Calculations on an added bromine atom in amorphous Ti35Si22N43 (in one cell, at the most stable site, with nearby atoms Ti 2.57, Ti 2.61, Ti 2.70, Ti 2.73, N 2.76, Ti 2.87, N 2.92 Å away) with r²SCAN (remark: a most stable site has a host atom moved to another place, and a lower one may have been missed; a learned potential made the glass) yield a Bader atomic charge q(Br) of -0.74 e, an estimated partial volume per Br atom of 16.5 Å³, a change in the cell's magnetic moment on adding Br of 1.12 Bohr magnetons and a maximum host-atom displacement d_max (found for titanium) of 2.17 Å.

With LC-ωPBE-D3(BJ)/SMD//B3LYP-D4, we obtain for the SiF3-C2H5 cluster (modelling a low-k film, as deposited or after a plasma) undergoing H3O⁺-assisted hydrolysis of its Si-C bond in water (3 further explicit waters, etchant at 1 mol/L, associative path) (remark: this method missed its lab check; in ωB97M-V/SMD it lies below a neighboring minimum, so is no barrier from that side; probably too high, as the hydronium must stay beside the bond) a ΔG of TS1 for Si-O bond formation at 25 °C with respect to the separate reactants of 70.8 kJ/mol.

With r²SCAN + T-matrix and Boltzmann transport, we obtain for La on In's site in wurtzite InN (P63mc) (neutral, 1e20 defects/cm³, 300 K, relaxation-time approximation) (remark: this method missed its lab check) a phonon frequency at 50% thermal conductivity accumulation of 2.9 THz and a phonon mean free path at 50% cumulative thermal conductivity of 170 nm.

Calculations on the reaction Al(CH3)Cl2* → AlCl2* + CH3* on Rh(100) with optB88-vdW//rev-vdW-DF2 (remark: the same calculation in rev-vdW-DF2 missed its lab check; the saddle is mainly another motion than the bond's breaking) yield a reaction barrier measured from the adsorbed reactant of 0.10 eV and an energy of the activated complex relative to the reactant in the gas phase of -2.23 eV.

Calculations on the bond-breaking step that turns adsorbed CH3NH2 into adsorbed CH3NH plus hydrogen adatom on Al/Ru-terminated RuAl(110) with optB88-vdW//rev-vdW-DF2 (remark: the same calculation in rev-vdW-DF2 missed its lab check) yield a reaction barrier measured from the adsorbed reactant of 1.13 eV and an energy of the activated complex relative to the reactant in the gas phase of -0.11 eV.

Calculations on a substitutional mercury atom in diamond (C) (charge +1, spin 3/2, about Td symmetry, nucleus: C with 4 C at 1.54 to 1.56 Å, 2.56 Å from the atom with the most spin, mean of 12 alike) with r²SCAN on HSE06 geometries yield a N↑ − N↓ in the atom's Voronoi cell of 0.016 electrons.

With HSE, we obtain for an O vacancy with added NH near the interface of SiO2 on Si(001) (model 2) (1.4 Å into the amorphous SiO2 from interface 1) (remark: one site in one model; not checked against measurements) a passivation reaction energy (negative if exothermic) exchanging atoms with N2 molecules and H2 molecules at a Fermi level at mid-gap of Si of -2.18 eV and a passivation energy ΔE_pass with NH3 as precursor and H2 as by-product (negative = exothermic), EF at midgap of Si of -1.07 eV.

With LDA on rescaled PBEsol geometries, we obtain for a Ni(112) slab (No. 225) (unreconstructed, vicinal to (111)) (remark: not checked against measurements) a surface energy of 2.88 J m-2. In the lab, Ni (Fm-3m) shows a mean surface energy of 1.94 J/m² (at melting point, in vacuum, zero creep).

With r²SCAN+rVV10, we obtain for antipolar orthorhombic (Pbca) HfO2 with Na on 6.25% of the cation sites and compensating vacancies on 4.69% of the O sites (stress-free, one quasi-random Hf30Na2O61 cell) (remark: not checked against measurements) a ΔE vs. Pca2_1 of -15.3 meV per formula unit.

Calculations on a substitutional calcium impurity at the gallium site neighboring a substitutional magnesium impurity at the gallium site in beta-Ga2O3 (in its lowest form at each charge) with HSE (remark: not checked against measurements) yield a ΔE^f (q = 0, hydrostatic, ΔV/V0 = -1.5%) of 278 meV, a ΔE^f (q = 0, hydrostatic, ΔV/V0 = +1.5%) of -281 meV, a change in defect formation energy at -2% biaxial strain in the (001) plane for charge state 0 of 782 meV, a change in defect formation energy at +2% biaxial strain in the (001) plane for charge state 0 of -863 meV, a ΔE^f (q = 0, σ ∥ [100], ε = -1%) of 146 meV and a ΔE^f (q = 0, σ ∥ [100], ε = +1%) of -147 meV.

Calculations on an O atom (bonded to 4 Hf at 2.15 to 2.74 Å; 2.0 Å from the defect's centre; 3.9 Å into the monoclinic HfO2(010) from the electrode's outer plane) at an O vacancy (4.4 Å into the monoclinic HfO2(010) from the electrode's outer plane) in a stack of monoclinic HfO2(010) with tungsten(110) top and bottom electrodes with LAK ΔSCF on r²SCAN geometries (remark: atoms' shifts narrowly missed their lab check; one small model of the interface; a lower structure may be missing; the shift's zero is unsure by a few tenths of an eV) yield an O 1s XPS chemical shift relative to the average binding energy 3–5.5 Å from the metal electrode in defect-free monoclinic HfO2(010) of 0.46 eV.

With r²SCAN+rVV10, we obtain for K_ad on free-standing monolayer PdSe2 (pentagonal) (remark: not checked against measurements) an E^f[D^0] with bcc K as the K reservoir of -1.22 eV.

With harmonic transition-state theory on r²SCAN+rVV10//rev-vdW-DF2, we obtain for the conversion of adsorbed MoO2(CH3)I and adsorbed hydrogen into adsorbed MoO2I and adsorbed CH4 on Mo(111) (remark: the same calculation in rev-vdW-DF2 missed its lab check on barriers) a log10(kf/s⁻¹) at 200 °C, per site at unit coverages of 1.9, a log10(kf/s⁻¹) at 300 °C, per site at unit coverages of 4.0 and a log10(kf/s⁻¹) at 400 °C, per site at unit coverages of 5.5.

With r²SCAN+rVV10, we obtain for the short-circuited TiN(111)/wz-Al0.67Sc0.33N(0001)/TiN(111) heterostructure with each electrode terminated by its Ti plane (8 cation planes thick, ordered alloy with zigzag chains of the rarer cation, rock-salt TiN strained to fit the film, single domain, with Y in place of all the outermost cations at its top interface, polarized toward the top interface, at the interface that the polarization points away from) (remark: not checked against measurements; the electrode is strained by up to 5.6%; an interface reacted) an interfacial N–Ti contact density (N in the film, Ti in the electrode) of 25.3 per nm², a d_min(N_film–Ti_electrode) of 2.24 Å, an interatomic distance averaged over N(film)···Ti(electrode) contacts of 2.31 Å, an interfacial Al–Ti contact density (Al in the film, Ti in the electrode) of 14.5 per nm², a d_min(Al_film–Ti_electrode) of 2.63 Å and an interatomic distance averaged over Al(film)···Ti(electrode) contacts of 2.86 Å.

With HSE, we obtain for Bi on Si's site next to S on Si's site in diamond cubic Si (Fd-3m) (in its lowest form at each charge) a (+1/0) charge transition level above the VBM at -1.5% hydrostatic volume change of 1.021 eV, a (+1/0) charge transition level above the VBM at +1.5% hydrostatic volume change of 1.038 eV, an ε(+1/0) − E_VBM at -2% (001) biaxial strain, lowest-energy orientation of 0.834 eV, a CTL (+1/0) from the valence band edge at -1% strain, [110] uniaxial loading, most favourable orientation of 0.950 eV and a CTL (+1/0) from the valence band edge at +1% strain, [110] uniaxial loading, most favourable orientation of 1.005 eV.

Calculations on the Ti_Cu substitutional defect at the Σ5(210)[001] STGB in fcc Cu (one Ti atom per 0.14 nm² of boundary, pulled along its normal at 0 K with the lateral lattice held, 30-site bicrystal 3.6 Å across at its narrowest with boundaries 12 Å apart, strain counted from the clean bicrystal's length, tension positive) with r²SCAN yield a normal stress σn (ε = 0%) of 0.3 GPa, a normal stress σn (ε = 3%) of 5.4 GPa, a normal stress σn (ε = 6%) of 8.8 GPa, a normal stress σn (ε = 9%) of 12.0 GPa, a normal stress σn (ε = 12%) of 14.8 GPa and a normal stress σn (ε = 15%) of 16.8 GPa.

With PBE0-D3(BJ)//ωB97X-D3(BJ), we obtain for the gas-phase protonolysis CpNi(NO) + N2H4 → Ni(NH2NH)(NO) + CpH (remark: the same calculation in ωB97M-V missed its lab check on activation energies; the saddle lies below the separated products; spin-contaminated) a Δ‡H at 298 K (singlet PES, referenced to separated reactants) of 120.5 kJ/mol.

With r²SCAN+rVV10, we obtain for a shorted capacitor of polar (Pca21) ZrO2 (001) between Ti-ended TiN(111) electrodes (8 cation planes thick, rock-salt TiN strained to fit the film, abrupt single-domain model, polarization counted from cubic fluorite, with 1 O removed for each outermost cation at its top interface, polarized away from the top interface) (remark: not checked against measurements; a band edge is near the Fermi level in r2SCAN+rVV10, so carriers may spill into the film) a bulk-normalized out-of-plane polarization at the film's midplane of 77 %.

Calculations on a nonpolar o-phase (Pbcn) ZrO2 (010) film with 6 layers of metal ions and vacuum on both sides (indexed on a 5.0 × 5.6 × 5.2 Å cell, with 1 H2O taken up on each face per 26 Å² cell) with LDA on r²SCAN+rVV10 geometries (remark: not checked against measurements; the Pbcn crystal isn't quite a minimum; it may have no barrier to the lower form; only metastable) yield an E_rel w.r.t. monoclinic P21/c bulk and H2O(g) at 0 K of 352.4 meV per cation.

With HSE, we obtain for a substitutional strontium impurity at the lanthanum site neighboring an oxygen-site vacancy in A-La2O3 (charge 0, spin 1/2, on the O site with 6 La at a mean 2.73 Å, about Cs symmetry, nucleus: La with 6 O at 2.30 to 2.76 Å, 3.93 Å from the atom with the most spin, mean of 2 alike) (remark: the isotropic part lacks core polarization) a principal ¹³⁹La hyperfine coupling of smallest magnitude of 123 MHz, a ¹³⁹La A-tensor principal component (intermediate in magnitude) of 124 MHz and a largest-magnitude principal value of the ¹³⁹La hyperfine tensor of 190 MHz.

With r²SCAN ΔSCF, we obtain for a substitutional titanium impurity at the magnesium site neighboring a magnesium-site vacancy in rock-salt MgO (charge 0, atom: Ti with 6 O at 1.89 to 2.12 Å, part of the defect) (remark: such values missed their lab check, which had only other elements) an initial-state contribution to the Ti 2p core-level shift relative to substitutional Ti on the Mg site in charge state +2 of -1.04 eV.

Calculations on the ligand redistribution Rh(CH2CHCH2)3(g) + GeH4(g) → RhH(CH2CHCH2)2(g) + GeH3CH2CHCH2(g) with PBE0-D3(BJ)//ωB97X-D3(BJ) (remark: not checked against measurements) yield an enthalpy change of the reaction at 298 K of 34.0 kJ/mol.

Calculations on Ca_i in amorphous Si2N2O (mean over cells' lowest sites) with DD-PBE0 on r²SCAN geometries (remark: not checked against measurements; a learned potential made the glass; the guest binds to a flaw of the glass in some cells; a charge between them is left out, as it didn't stay on the guest) yield a trap level Et − Ev (2+/0) of 2.74 eV.

Calculations on Fe on Y's site in cubic Y2O3 (Ia-3) (on the Y site with 6 O neighbours at a mean 2.28 Å, net spin 3 μB at charge +2 and 4 μB at charge +1) with HSE (remark: such energies were too low in their lab check) yield a vertical emission energy for recombination of a conduction band electron with the defect in charge state +2 of 3.77 eV.

Calculations on a substitutional silver impurity at the zinc site in ordered Mg0.125Zn0.875Se (No. 216) (an ordered alloy, on the 4b site with 4 Se neighbours at a mean 2.47 Å, with the pure elements as reservoirs) with HSE (remark: not checked against measurements) yield a defect formation enthalpy with the Fermi energy at midgap of 1.81 eV, a favoured charge state with the Fermi energy at the middle of the band gap of -1 e, a charge-state 0 formation energy (EF at the VB maximum) of 2.48 eV and a charge-state -1 formation energy (EF at the VB maximum) of 3.05 eV.

With PBEsol ΔSCF on r²SCAN+rVV10 geometries, we obtain for an O atom (in a molecule with no bond to the surface; bonded to C and Si; one of 3 alike) of intact adsorbed (3-aminopropyl)triethoxysilane on α-cristobalite SiO2(101) with 2.4 OSiMe3 and 2.4 OH per nm² (coverage 0.61 per nm²) (remark: its lab check passed, but had no case like this; one of several forms of this termination) an O 1s binding energy (referenced to the vacuum level of the adsorbate-free surface, calibrated to one measured line) of 537.04 eV and a ΔBE(O 1s) vs. the substrate peak of -0.18 eV.

With HSE, we obtain for polar orthorhombic (Pca21) Hf0.5Zr0.5O2 with K on 6.25% of the cation sites and compensating vacancies on 4.69% of the O sites (stress-free, one quasi-random Hf15Zr15K2O61 cell) (remark: not checked against measurements; a more distorted form of the stress-free polar phase is lower) a calculated band gap (counting any defect levels) of 5.15 eV.

With RPBE on r²SCAN geometries, we obtain for the recoil ejection of SiO3 from the surface of initially bare β-Si3N4(10-10), then modified (2 N replaced by 3 O: 3.0 per nm²) (kick along the outward normal to the group SiO3 as a whole with ligands that it shared with its neighbours, which has 1 Si-N and 3 O-Si bonds to the surface and whose Si lies 1.04 Å below the highest atom, 1.32 nm² cell at 0 K) (remark: not checked against measurements) an E_removal (neutral SiO3 to infinite separation, unrelaxed) of 15.68 eV.

Calculations on a bilayer of SnSSe (S-Sn-Se from the bottom) on SnSe2 midway between AbC AbC and AbC BcA stacking (sites lettered from the bottom, anions in capitals, strained to a common lattice) with optB86b-vdW (remark: not checked against measurements) yield an out-of-plane potential difference (top minus bottom, in vacuum) of 237.7 mV.

With PW6B95-D3(BJ)//ωB97X-D3(BJ), we obtain for the gas-phase protolysis MoCp2Cl2 + N2H4 → Mo(NH2NH)CpCl2 + CpH (remark: the same calculation in ωB97M-V missed its lab check on activation energies; a far lower saddle may exist) a TS enthalpy at 298 K vs. separated reactants (triplet path, step 1 of 2) of 91.8 kJ/mol.

With transition-state theory with Eckart tunneling on ωB97M-V//ωB97X-D3(BJ), we obtain for the ligand redistribution Sn(CH3)3Cl(g) + Al(CH3)3(g) → Sn(CH3)4(g) + Al(CH3)2Cl(g) (remark: not checked against measurements) a log10 rate constant (cm3 molecule-1 s-1, 100 °C, high-P limit) of -17.9, a log10 rate constant (cm3 molecule-1 s-1, 200 °C, high-P limit) of -17.3, a log10 rate constant (cm3 molecule-1 s-1, 300 °C, high-P limit) of -16.9 and a log10 rate constant (cm3 molecule-1 s-1, 400 °C, high-P limit) of -16.5.

With PBEsol on HSE06 geometries, we obtain for Ag on Si's site in zinc-blende SiGe (F-43m) (an ordered alloy, charge -1, spin 1, about C3v symmetry, nucleus: Ag with 4 Ge at 2.44 to 2.51 Å, part of the defect and with the most spin) (remark: the ground state is unsure) a N↑ − N↓ in the atom's Voronoi cell of 0.249 electrons.